Computed values

[LDA+U] Mg3ZnCd2Se3Te3 (space group Cm, monoclinic) (remark: doubtful: it includes the strain energy of another functional's geometry): energy of mixing from MgCdSeTe and MgZnSeTe in the R3m structure = -1.665 meV/atom